DFT results

* initially clean buckled-dimer Si(100)-p(2×2) with 10.2 Cl atoms added per nm², one impact of a neutral 25 eV Kr atom, impinging along the normal, aimed 0.1 Å from the highest Si, with the line 1.85 Å from an Cl atom 1.0 Å over the top and 0.10 Å from an Si atom in the top level, surface at 0 K, depths below the host's highest atom (above it negative): r2SCAN molecular dynamics (remark: one trajectory, not a mean) gain in potential energy (at 77.1 fs) 13.86 eV, gain in potential energy (at 119.1 fs) 13.30 eV, gain in potential energy (at 245.1 fs) 14.13 eV, gain in potential energy (at 371.1 fs) 12.68 eV, gain in potential energy (at 497.1 fs) 10.11 eV, gain in potential energy (at 623.1 fs) 8.51 eV
* cubic Y2O3 [Ia-3], Zr on Y's site next to interstitial O, charge +1, on the Y site with 6 O at 2.25 to 2.33 Å, atom: Y with 7 O at 2.24 to 2.50 Å, 2.4 Å from the defect: PBEsol ΔSCF on r2SCAN geometries (remark: such values missed their lab check, which had only other elements) core-level Y 3d binding-energy shift (relative to the same site in the perfect crystal) 0.54 eV, core-level Y 3d binding-energy shift (relative to the mean over Y's sites in the perfect crystal) 0.52 eV
* Ge(110):H with one H on every top-layer Ge atom, plus 8.8 adsorbed H per nm², 1.36 nm² surface cell: HSE06//r2SCAN+rVV10 (remark: a rebuilt layer, which a real surface needn't reach; r2SCAN+rVV10 missed its lab check on level shifts) highest occupied level of the slab's upper half (relative to vacuum) -5.35 eV, lowest unoccupied level of the slab's upper half (relative to vacuum) -3.08 eV
* amorphous In-Ga-Zn-O (In:Ga:Zn = 1:4:1), O atom (bonded to 3 Ga at 1.81 to 1.91 Å), pristine structure from quench run 8: LAK on r2SCAN geometries (remark: such values missed their lab check; a learned potential made the glass) quadrupole coupling C_Q of ¹⁷O 4.85 MHz
* low-density a-InGaZnO₄ (ρ = 5.53 g/cm³), Zn atom (neighbours O at 1.87, 1.92 and 1.98 Å; nearest metal In at 2.68 Å; 2.61 Å from the defect) at an O vacancy holding one H (charge 0; as H on metal; the missing O was bonded to 2 In, 1 Ga and 1 Zn; nearest metals Ga at 1.8 Å, In at 2.0 Å, In at 2.5 Å, Zn at 2.6 Å and In at 3.2 Å): HSE06 on r2SCAN geometries (remark: not checked against measurements; a learned potential made the glass; the isotropic part lacks core polarization; this form is never the stable one in HSE06) isotropic ⁶⁷Zn hyperfine coupling 85.0 MHz, principal ⁶⁷Zn hyperfine value (smallest in size) 73.0 MHz, principal ⁶⁷Zn hyperfine value (middle in size) 78.0 MHz, principal ⁶⁷Zn hyperfine value (largest in size) 104 MHz
* the reaction Rh(cod)(Cp)* + O* → Rh(Cp)* + cyclo[CH(O)CH2CH2CHCHCH2CH2CH]* on Rh(100), cod: 1,5-cyclooctadiene: harmonic transition-state theory on r2SCAN+rVV10//rev-vdW-DF2 (remark: the same calculation in rev-vdW-DF2 missed its lab check on barriers; the path may rise further; the barrier may be too low, as DFT didn't follow the whole path; only an estimate, as no saddle converged) log10 of the forward rate constant in s⁻¹ (200 °C, per site at unit coverages) -11.7, log10 of the forward rate constant in s⁻¹ (300 °C, per site at unit coverages) -7.3, log10 of the forward rate constant in s⁻¹ (400 °C, per site at unit coverages) -4.2, log10 of the backward rate constant in s⁻¹ (300 °C, per site at unit coverages) -20.4
* AlH3(N(CH3)3) adsorbed on Ir(111) precovered with 3.1 acac per nm², 1.61 nm² cell, acac: acetylacetonate: RPBE//rev-vdW-DF2 (remark: the same calculation in rev-vdW-DF2 missed its lab check on clean surfaces; a bond is so stretched that an adsorbate may be little more than its pieces; the layer rearranges into a higher form than its reference, and a lower one may exist; an adsorbed state may be short-lived; it may split as it lands; the layer has a lower arrangement that the search missed; the search may have missed a lower arrangement of the layer; the clean surface's cell may differ in width) change in adsorption energy from the clean surface (positive if weaker) 2.12 eV
* cleavage of the Si–Ge bond by HF in water for the SiH(GeH₃)F-GeH₃ cluster model of SiGe, 1 M etchant, 3 more waters treated explicitly, associative channel: ωB97M-V/SMD//B3LYP-D4 (remark: this method missed its lab check; in ωB97M-V/SMD it lies below a neighboring minimum, so is no barrier from that side) Gibbs energy of the first transition state relative to the separated reactants (Si-F forms and H transfer, 25 °C) 28.0 kJ/mol, Gibbs energy of the third transition state relative to the separated reactants (H transfer, 25 °C) 49.8 kJ/mol
* clean anatase-TiO₂(101) slab, surface O atom (bonded to 3 Ti, and to Hf of the adsorbate; 0.8 Å below the adsorbate-free surface's top heavy atom) beside intact adsorbed HfCl4, areal coverage of 0.86 per square nanometer: PBEsol ΔSCF on r2SCAN+rVV10 geometries (remark: its lab check passed, but had no case like this) core-level O 1s binding energy (from the vacuum level of the adsorbate-free surface, calibrated to one measured line) 535.78 eV, core-level O 1s binding-energy shift (relative to the substrate's own line) 0.11 eV
* ZrHfO₄ [Pc], (W_Hf–V_O) defect complex, polar orthorhombic phase, Hf and Zr in alternate (001) planes, charge +3, spin 1/2, on the O site with 2 Hf and 2 Zr at a mean 2.19 Å, about C1 symmetry, nucleus: W with 6 O at 1.81 to 2.13 Å, part of the defect and with the most spin: PBEsol on HSE06 geometries net spin on the atom (in its Voronoi cell) 0.629 electrons
* β-Ga2O3, Tc-for-Ga substitution, charge +2, spin 1, on the Ga site with 6 O at a mean 2.00 Å, about C1 symmetry, nucleus: Ga with 6 O at 1.91 to 2.16 Å, 3.13 Å from the atom with the most spin: r2SCAN on HSE06 geometries quadrupole coupling eQVzz/h of ⁶⁹Ga 20.1 MHz, net spin on the atom (in its Voronoi cell) 0.012 electrons
* the reaction CH2CHNH2* → CHCHNH2* + H* on Co/Si-terminated CoSi2(110): harmonic transition-state theory on RPBE//rev-vdW-DF2 log10 of the forward rate constant in s⁻¹ (200 °C) 2.1, log10 of the forward rate constant in s⁻¹ (300 °C) 4.0, log10 of the forward rate constant in s⁻¹ (400 °C) 5.3, log10 of the backward rate constant in s⁻¹ (300 °C, per site at unit coverages) 5.1, log10 of the reaction probability per collision from the gas (300 °C) -9.5
* nitrogen dangling bond with two Si neighbours and one Ga neighbour plus an added H atom, near the interface of Si₃N₄ grown on the polar faces of Al₀.₂₅Ga₀.₇₅N, 1.1 Å into amorphous Si₃N₄ from interface 1 (metal-polar Al₀.₂₅Ga₀.₇₅N(0001)/Si₃N₄): HSE06 (remark: one site in one model; this method missed its lab check) isotropic N-14 hyperfine coupling of the atom with the most spin (charge state +1) 28.3 MHz
* α-cristobalite SiO2(101) with 4.9 single silanols per nm², reaction O-GeCl3* + Sb(SiMe3)3 → O-GeCl2(Sb(SiMe3)2)* + SiMe3Cl (ligand swap with a co-reactant; following O-H* + GeCl4 → O-GeCl3* + HCl; the grafted Ge is bonded to one O of the surface), 1.63 nm² cell: RPBE//r2SCAN+rVV10 (remark: not checked against measurements) reaction energy (from the separated reactants to the separated products) -0.84 eV, reaction energy (from the separated reactants to the separated products, at the best site found) -0.99 eV, reaction energy (from the separated reactants to the adsorbed products, before desorption) -0.62 eV, desorption energy of the gaseous product -0.22 eV
* gaseous Os(CO)4: PBE0-D3(BJ) intrinsic atomic orbital charge on the central Os 0.29 e
* Ru [P6₃/mmc], pair of substitutional manganese (replacing ruthenium) and interstitial oxygen atoms, 96 atoms in the defect-free supercell: r2SCAN (remark: not checked against measurements; the functionals find different magnetic states; only an order of magnitude, with no vibrational entropy) log10 of the equilibrium pairing constant (the pairs' concentration over the product of the lone atoms', all per host atom, in dilute solution at 100 °C) 12.3, log10 of the equilibrium pairing constant (the pairs' concentration over the product of the lone atoms', all per host atom, in dilute solution at 400 °C) 6.8
* polar Pca2_1 Hf₀.₅Zr₀.₅O₂(001) slab between the (110) faces of two molybdenum electrodes shorted together, 8 cation planes thick, ordered alloy, bcc Mo strained to fit the film, abrupt single-domain model, polarization counted from cubic fluorite, with 1 O removed for each outermost cation at its top interface, at the bottom electrode: r2SCAN+rVV10 (remark: this method missed its lab check; includes any change in the interface's bonding) change in the electron barrier on polarization switching (pointing away from the electrode minus toward it) -0.23 eV, effective screening length -0.021 Å
* a single In adatom at a close-packed step of Mo(110): transition-state theory on RPBE with r2SCAN+rVV10's prefactor (remark: the same calculation in r2SCAN+rVV10 missed its lab check on barriers) rate per path of hopping on the terrace (25 °C) 1.2e+09 s⁻¹, rate per path of hopping on the terrace (100 °C) 5.4e+09 s⁻¹, rate per path of hopping on the terrace (250 °C) 2.9e+10 s⁻¹, rate per path of hopping on the terrace (400 °C) 7.3e+10 s⁻¹
* monoclinic ZrO₂ [P2₁/c], (Si_Zr–Si_Zr) defect complex, charge -1, spin 1/2, about C1 symmetry, nucleus: Zr with 7 O at 2.03 to 2.31 Å, 5.79 Å from the atom with the most spin: PBEsol on HSE06 geometries (remark: hardly checked against measurements for such a metal; this charge is never the stable one; the orbital term is left out, and may be large; the isotropic part lacks core polarization) axial ⁹¹Zr hyperfine coupling b (A∥ = a + 2b) 0.78 MHz
* amorphous HfO₂ surface at a coverage of 6.7 OH per nm², N atom (bonded to 2 C and Al, and to Hf of the surface) of intact adsorbed Al(NMe2)3, areal coverage of 0.84 per square nanometer: r2SCAN+rVV10 (remark: one small patch, and a learned potential made the glass; at best metastable, as a reacted form is lower) shortest bond length N-C 1.48 Å, longest bond length N-C 1.49 Å, bond length N-Al 1.91 Å, bond length N-Hf (to the surface) 2.45 Å, height above the adsorbate-free surface's top heavy atom -0.6 Å
* pristine Ta(110), As atom (bonded to 4 Ta of the surface) of reacted AsH3 (split into As (on Ta) and 3 × H (on Ta)), areal coverage of 0.81 per square nanometer: r2SCAN+rVV10 (remark: other products may be lower) shortest bond length As-Ta (to the surface) 2.53 Å, longest bond length As-Ta (to the surface) 2.92 Å, height above the adsorbate-free surface's top heavy atom 1.8 Å
* a-Ga-Zn-O (cation ratio Ga:Zn = 1:2), Zn atom (bonded to 4 O; 2.89 Å from the defect) at an O vacancy holding two H (charge +2; as one H on metal and a hydroxyl; the missing O was bonded to 2 Ga and 1 Zn; nearest metals Ga at 1.9 Å, Ga at 1.9 Å, Ga at 2.9 Å, Zn at 3.0 Å and Zn at 3.3 Å): r2SCAN (remark: not checked against measurements; a learned potential made the glass; without the cell's charged background, about 0.2 eV higher per unit of positive charge; with the core hole its sign may differ) initial-state Zn 1s binding-energy shift (relative to its element's mean in the defect-free film) -0.27 eV, initial-state Zn 1s binding-energy shift (relative to the same atom without the defect) -0.14 eV
* 4H-SiC(000-1), with one H on each top C atom, after adsorbing 3.1 HCl per nm², reaction HCl(g) → HCl(surface, split or whole), 0.98 nm² cell: r2SCAN+rVV10 (remark: this method missed its lab check on metals; a rebuilt layer, which a real surface needn't reach; on the hexagonally stacked one of this polytype's two terraces) mean reaction energy (from zero up to this coverage) -0.74 eV, mean reaction energy (from 2.0 per nm² up to this coverage) -1.26 eV
* SiH₃N(CH₃)₂(ads) → SiH₂N(CH₃)₂(ads) + H(ads) over Cp-precovered (1.9 per nm²) Co/Si-terminated CoSi(100), surface cell area 1.56 nm²: optB88-vdW//rev-vdW-DF2 (remark: the same calculation in rev-vdW-DF2 missed its lab check on clean surfaces' barriers; the clean surface's cell may differ in width) energy of the transition state less that on the clean surface, both relative to the gas 0.10 eV